Calculated properties

With r2SCAN, we obtain for lanthanum yttrium oxide (LaYO3) (P-3m1) a volume of 15 Å³/atom.

With PBEsol, we obtain for ordered InP0.2As0.8 (I-4m2) a lowest optical-branch frequency at the BZ center (negative for an imaginary mode) of 42.93 cm⁻¹.